First-principles data

Crystal  Space group  Functional  Result
Cs2LiScI6  P-3m1  r2SCAN+rVV10  isochoric specific heat at 298 K 0.226 J/(g K)
vacancy-ordered double perovskite Cs2TeI6  -  r2SCAN and r2SCAN+rVV10  electronic permittivity 5.23; ionic permittivity 3.72; refractive index 2.29; birefringence 0.000; reflectance below the gap 0.153; electronic polarisability 55.7 Å³ per formula unit